First-principles data

Crystal; System; Theory; Remark; Result
amorphous gallium-zinc oxide (1:2 Ga:Zn); "O atom (bonded to 2 Ga; 3.88 Å from the defect) at interstitial H (charge -1; as a hydroxyl; nearest metals Zn at 2.5 Å, Zn at 2.7 Å, Zn at 2.8 Å, Ga at 2.9 Å and Ga at 3.0 Å)"; r²SCAN; "such values missed their lab check; a learned potential made the glass; it may ionize in a larger cell; metals trap two of the electrons, and in HSE06 such forms are almost never as stable as charge +1"; "¹⁷O C_Q -4.95 MHz; EFG asymmetry parameter η 0.80"
amorphous In-Ga-Zn oxide (In:Ga:Zn = 5:1:3); "In atom (bonded to 6 O; 2.69 Å from the defect) (the lower in coupling of 2 such) at interstitial H (charge +1; as a hydroxyl; nearest metals Zn at 2.2 Å, Ga at 2.5 Å, In at 2.7 Å, In at 2.7 Å and In at 2.7 Å)"; HSE06 on r²SCAN geometries; "such values missed their lab check, which had only other elements; a learned potential made the glass; the structure isn't a minimum in HSE06; the sign means little, as η is near 1"; ¹¹⁵In nuclear quadrupole coupling constant (C_Q) 101 MHz
uncovered (111) face of CoSi2 with a terminal silicon–cobalt–silicon trilayer; O atom (bonded to 3 Si of the surface) of reacted O3 (split into 2 × O (on Si) and O (on Co and Si)), adsorbate coverage of 0.91 per nm²; RPBE ΔSCF on r²SCAN+rVV10 geometries; "its lab check passed, but had no case like this; other products may be lower"; E_B(O 1s) (E_F = 0, calibrated to one experimental line) 531.24 eV
α-cristobalite SiO2(101) with 4.9 single silanols per nm²; reacted SiF2 (turned into F2HOSi (with OH from the slab, on Si)), coverage 0.61 per nm²; r²SCAN on r²SCAN+rVV10 geometries; other products may be lower; adsorbate-induced vacuum level shift relative to the adsorbate-free surface 0.13 eV
amorphous SiBCN containing 8 atomic percent hydrogen (modeled as Si28B24N54C8H10); reaction Si-N + H2O → Si-OH + H-N of one molecule with one Si-N bond, at one 1.72 Å bond picked as typical, with the attacked Si bonded to 3 N and 1 C, and the leaving N to 1 B and 2 Si at angles of 108° and 117° to the bond, with the molecule beside it, before it reacts; r²SCAN+rVV10; "the glass is a bond-switching model; other bonds change too"; "d(Si–N) between the attacked and leaving atoms 1.73 Å; d(Si–O) between the attacked atom and the O from the molecule 2.78 Å; d(O_molecule–H_transferred) 1.02 Å; N(leaving)–H(transferred) distance 2.98 Å"
clean AlAs(110); "reaction AsH2C(CH3)3(g) → AsHC(CH3)3* + H* (dissociative adsorption; AsHC(CH3)3 goes to the Al atom and H to the As atom) at two bonded surface atoms (bare Al and bare As), 1.36 nm² cell"; HSE06-D3(BJ)//r²SCAN+rVV10; not checked against measurements; "energy of adsorption before reaction, with negative values for bound states -1.42 eV; reaction energy from separated reactants to product -1.06 eV"
SiO2/Si0.75Ge0.25(001) strained to Si; "Si atom (bonded to 1 O at 1.62 Å, 1 F at 2.02 Å, 1 Si at 2.27 Å and 1 Ge at 2.37 Å; bonded to the added F; 0.4 Å into the amorphous SiO2 from the interface) at an O vacancy with added F (charge +1; 1.8 Å into the amorphous SiO2 from the interface) in a stack"; HSE06; "one small model of the interface; the alloy is an ordered stand-in"; silicon partial atomic charge (IAO scheme, ground state) 0.92 e
amorphous indium-zinc oxide (1:5 In:Zn); "O atom (bonded to 1 In and 3 Zn; 3.35 Å from the defect) at interstitial H (charge -1; as a hydroxyl; nearest metals In at 2.3 Å, Zn at 2.4 Å, Zn at 2.5 Å, Zn at 2.5 Å and Zn at 2.6 Å)"; LAK on r²SCAN geometries; "such values missed their lab check; a learned potential made the glass; metals trap two of the electrons, and in HSE06 such forms are almost never as stable as charge +1"; ¹⁷O C_Q 5.26 MHz
the reaction BCl* → B* + Cl* on Mo(110); -; harmonic transition-state theory on RPBE//rev-vdW-DF2; -; "log10 of the forward rate constant in s⁻¹ at 200 °C 5.3; log10 of the forward rate constant in s⁻¹ at 300 °C 6.5; log10 of the forward rate constant in s⁻¹ at 400 °C 7.3; log10 of the reverse rate constant in s⁻¹ at 300 °C, per site at unit coverages 3.6"
monoclinic (P21/c) ZrO2 with Y on 12.5% of the cation sites and compensating vacancies on 3.12% of the O sites, with the dopants filling adjacent cation planes in turn, normal to the polar phase's c axis; stress-free, Zr28Y4O62 cell; r²SCAN+rVV10; -; "ε_r^S (static, mean) 18.8; mean electronic dielectric constant 4.69; lowest principal static dielectric constant at constant strain 16.0; intermediate principal low-frequency dielectric constant at constant strain, ionic plus electronic 19.5; maximum principal value of the clamped static dielectric tensor (constant strain) 21.0"
gas-phase dissociative electron attachment e⁻ + Si(O)MeCl → SiMeCl⁻ + O; -; CCSD(T)//ωB97X-D3(BJ); not checked against measurements; thermochemical onset at 0 K 5.28 eV
amorphous indium-zinc oxide (1:3 In:Zn); "H atom (neighbours Zn at 1.64 Å (which has 3 O), Zn at 1.70 Å (3 O); nearest O at 2.74 and 2.75 Å; H at 2.15 Å) at an O vacancy holding two H (charge 0; as two H on metals; the missing O was bonded to 1 In and 3 Zn; nearest metals Zn at 1.9 Å, Zn at 2.1 Å, Zn at 2.2 Å, In at 2.3 Å and Zn at 3.0 Å)"; r²SCAN; "such values missed their lab check, which had only other elements; a learned potential made the glass"; "²H C_Q 0.075 MHz; EFG asymmetry parameter η 0.21"